| Compound | Case | Method | Remark | Result |
|---|---|---|---|---|
| α-cristobalite SiO2(101) with 4.9 single silanols per nm² | surface O atom (bonded to H and Si, and to Mn of the adsorbate; donating an H bond to O; 0.3 Å below the adsorbate-free surface's top heavy atom) beside the adsorbed product of the step O-H* + Mn(MeCp)(CO)3 → O-Mn(CO)3* + MeCpH, coverage 0.61 per nm² | PBEsol ΔSCF on r2SCAN+rVV10 geometries | its lab check passed, but had no case like this; the product may have lower forms | EB(O 1s) (adsorbate-free surface E_vac = 0, calibrated to one experimental line) 538.64 eV; oxygen 1s core-electron binding energy shift (ΔCEBE) from the same level in the substrate 0.70 eV |
| OH-terminated m-HfO2(001) (7.6 bridging OH nm⁻²) | O atom (bonded to C, and to Hf of the surface) of intact adsorbed HCOOH, surface coverage 0.95 nm⁻² | HSE06 ΔSCF on r2SCAN+rVV10 geometries | its lab check passed, but had no case like this; at best metastable, as a reacted form is lower | EB(O 1s) (adsorbate-free surface E_vac = 0, calibrated to one experimental line) 538.20 eV; oxygen 1s core-electron binding energy shift (ΔCEBE) from the same level in the substrate 2.89 eV |
| clean (10-10)-oriented GaN surface | O atom (in O4Ru; bonded to Ru, and to 2 Ga of the surface) of reacted RuO4 (split into O3Ru (on Ga and N) and O (on Ga)), surface coverage 1.01 nm⁻² | PBEsol ΔSCF on r2SCAN+rVV10 geometries | its lab check passed, but had no case like this; other products may be lower; less sure, as electrons probably drifted into a level that the hole pulls down | EB(O 1s) (adsorbate-free surface E_vac = 0, calibrated to one experimental line) 534.79 eV |
| GaAs(110) with one OH adsorbed at each top-layer Ga site and one H at each top-layer As site | surface O atom (bonded to Ga, and to In of the adsorbate; level with the adsorbate-free surface's top heavy atom) beside the adsorbed product of the step O-H* + InMe3 → O-InMe2* + CH4, surface coverage 0.74 nm⁻² | HSE06 ΔSCF on r2SCAN+rVV10 geometries | its lab check passed, but had no case like this; the surface is metastable, as it has a lower form; the product may have lower forms | EB(O 1s) (adsorbate-free surface E_vac = 0, calibrated to one experimental line) 533.47 eV |
| Ir(111) surface with a 1/4 ML (2×2) oxygen overlayer in fcc hollow sites | surface O atom (bonded to H and Ir, and to Si of the adsorbate; 1.1 Å above the adsorbate-free surface's top heavy atom) beside reacted SiH2(NMe2)2 (split into C4H12N2Si (on Ir and O), H (on O) and H (on Ir)), surface coverage 0.98 nm⁻² | PBEsol ΔSCF on r2SCAN+rVV10 geometries | its lab check passed, but had no case like this; other products may be lower | O 1s BE (vs. EF, one-point calibration to experiment) 532.00 eV |
| hydroxylated hexagonal La2O3(0001), with 10.0 OH per nm² | surface O atom (bonded to H and 2 La, and to Hf of the adsorbate; level with the adsorbate-free surface's top heavy atom) beside the adsorbed product of the step O-Hf(NMe2)3* + H2O → O-Hf(NMe2)2(OH)* + HNMe2 (earlier: Hf(NMe2)4 binds at O-H and loses NMe2 as HNMe2), coverage 0.83 per nm² | HSE06 ΔSCF on r2SCAN+rVV10 geometries | its lab check passed, but had no case like this; one of several forms of this termination; the surface is metastable, as it has a lower form; the product may have lower forms; a little less sure, as it converged slowly | EB(O 1s) (adsorbate-free surface E_vac = 0, calibrated to one experimental line) 534.79 eV |
| bare monoclinic ZrO2(-111) | surface O atom (bonded to 2 Zr, and to Zr of the adsorbate; 0.1 Å above the adsorbate-free surface's top heavy atom) beside intact adsorbed Zr(NEtMe)4, coverage 0.75 per nm² | HSE06 ΔSCF on r2SCAN+rVV10 geometries | its lab check passed, but had no case like this | EB(O 1s) (adsorbate-free surface E_vac = 0, calibrated to one experimental line) 534.54 eV; oxygen 1s core-electron binding energy shift (ΔCEBE) from the same level in the substrate -0.64 eV |
| dimer-reconstructed Si0.5Ge0.5(100) bearing OH on Si and H on Ge in all dimers, in an alternating left-right pattern along the row | surface O atom (bonded to H, and to Si of the adsorbate; donating an H bond to O; 0.3 Å above the adsorbate-free surface's top heavy atom) beside reacted SiHCl3 (split into Cl3HOSi (with OH from the slab, with no bond to the surface) and H (on Si)), surface coverage 0.82 nm⁻² | r2SCAN ΔSCF on r2SCAN+rVV10 geometries | its lab check passed, but had no case like this; one random arrangement of the alloy; other products may be lower | EB(O 1s) (adsorbate-free surface E_vac = 0, calibrated to one experimental line) 536.93 eV |
| clean (111)-oriented Cu2O surface | surface O atom (bonded to 3 Cu, and to B of the adsorbate; 0.1 Å below the adsorbate-free surface's top heavy atom) beside reacted B2H6 (rearranged), surface coverage 0.81 nm⁻² | PBEsol ΔSCF on r2SCAN+rVV10 geometries | its lab check passed, but had no case like this; another termination may be more stable; the surface is metastable, as it has a lower form; includes a rearrangement of the slab; other products may be lower | EB(O 1s) (adsorbate-free surface E_vac = 0, calibrated to one experimental line) 537.11 eV; oxygen 1s core-electron binding energy shift (ΔCEBE) from the same level in the substrate 1.10 eV |